Q: What does DFT (PBEsol) give for the band of the Si-O stretch of OH bonded to Si (mixed with the bend of OH bonded to Si; motion of the slab's own bonds; the 2nd highest in wavenumber of 3 such; 3 modes per cell) at the reacting site after the step O-H* + SiPh(OMe)3 → O-SiPh(OMe)2* + MeOH on hydroxylated (101) face of α-cristobalite SiO<sub>2</sub> with 4.9 OH nm⁻² present as single silanols (cell area 1.6 nm²) (remark: not checked against measurements; another conformer than in r2SCAN+rVV10; the product may have lower forms; rough, from few k-points)?
A: The IR intensity per cell summed over both in-plane directions is 310 km/mol.